Computed values

Compound & Case & Theory & Remark & IR intensity per cell from the dynamic dipole normal to the surface [km/mol] \\
\hline
(101) surface of α-cristobalite SiO$_2$ with 4.9 Q³ silanols/nm² & band of the O-H stretch of hydrogen-bonded OH bonded to Si (2 modes per cell) at the reacting site before the step Hf-O-H* + AlMe3 → Hf-O-AlMe2* + CH4 (earlier: HfCl4 binds at O-H and loses Cl as HCl, then H2O replaces the grafted group's Cl with OH, releasing HCl (three times)), cell covering 1.6 square nanometres & DFT (PBEsol) & not checked against measurements & 540 \\